Simulation summary

ωB97M-V//ωB97X-D3(BJ) run on gaseous IrCl3Br, name: bromotrichloroiridium (remark: a ground state's spin is unsure) finished: ΔE for cation relaxation from the neutral equilibrium structure = -1.08 eV, anion energy change on optimisation from the neutral molecule's geometry = -0.18 eV
ωB97M-V//ωB97X-D3(BJ) run on gaseous C2F2, name: difluoroacetylene finished: ΔE for cation relaxation from the neutral equilibrium structure = -0.32 eV
ωB97M-V//ωB97X-D3(BJ) run on gaseous GaF3(SMe2), name: (dimethyl sulfide)trifluorogallium finished: change in cation energy upon optimization from the neutral structure to loosely bound fragments = -1.45 eV
ωB97M-V//ωB97X-D3(BJ) run on gaseous SbH2Cl, name: chlorodihydridoantimony finished: positive-ion energy change on relaxing from the neutral's geometry (ion undergoes rearrangement) = -0.83 eV, anion energy change on optimisation from the neutral molecule's geometry = -0.85 eV
ωB97M-V//ωB97X-D3(BJ) run on gaseous Si(tBu)F2, name: (tert-butyl)difluorosilicon finished: ΔE for cation relaxation from the neutral equilibrium structure = -1.05 eV, anion energy change on optimisation from the neutral molecule's geometry = -0.66 eV
ωB97M-V//ωB97X-D3(BJ) run on gaseous Co(allyl), name: (allyl)cobalt (remark: spin-contaminated) finished: ΔE for cation relaxation from the neutral equilibrium structure = -0.16 eV
ωB97M-V//ωB97X-D3(BJ) run on gaseous ZrCl3(NCO), name: trichloro(isocyanato)zirconium finished: ΔE for cation relaxation from the neutral equilibrium structure = -0.48 eV, anion energy change on optimisation from the neutral molecule's geometry = -0.59 eV
ωB97M-V//ωB97X-D3(BJ) run on gaseous SnClBr, name: bromochlorotin finished: ΔE for cation relaxation from the neutral equilibrium structure = -0.23 eV, anion energy change on optimisation from the neutral molecule's geometry = -0.22 eV